Simulation summary

Formula; Symmetry; Method; Remark; Alloy formation enthalpy from the Imm2 parent compounds Ti₃Nb₂C₂N₃ and Hf₃Nb₂C₂N₃ [meV atom⁻¹]
HfTi2Nb2C2N3; Imm2; r2SCAN+rVV10; doubtful: it includes the strain energy of another functional's geometry; 20.13